Computed values

Formula  Space group  Functional  N(E) within ~0.2 eV of EF [states/eV per atom]  Shear modulus (VRH average) [GPa]  Hill Young's modulus EH [GPa]  Polycrystalline Poisson's ratio ν (Hill average)  Polycrystalline longitudinal sound velocity [km s⁻¹]  Speed of sound (shear waves, polycrystal) [km s⁻¹]
HfRh₅  No. 65  GGA-PBEsol  1.145  133.9  342.5  0.279  5.724  3.171